Computed values

crystal, symmetry, functional, magnetization M [μB per atom]
lithium metathiogermanate (Li2GeS3), "Cmc2_1, no. 36", r2SCAN+rVV10, 0.00
AsCl7, R3m, r2SCAN+rVV10, 0.00
Cs2PdCl4, P4/mmm, r2SCAN meta-GGA, 0.00
BeNb3B5, "P-62m, no. 189", DFT (PBE), 0.00
orthorhombic copper cadmium germanium sulfide, -, r2SCAN meta-GGA, 0.00
potassium magnesium carbonate (K2Mg(CO3)2), "Cm, no. 8", PBE0, 0.00
Mo2TaN2, "P6_3/mmc, no. 194", r2SCAN meta-GGA, 0.00
LiBaBr2Cl, Cmcm, r2SCAN meta-GGA, 0.00
Sn3Ga2Cs2O10, "C2/m, no. 12", r2SCAN meta-GGA, 0.00
SBr7B, "Pc, no. 7", r2SCAN+rVV10, 0.00
kesterite Cu2ZnSnSe4, I-4, r2SCAN meta-GGA, 0.00
VMnF6, "R-3, no. 148", DFT (PBE), 0.00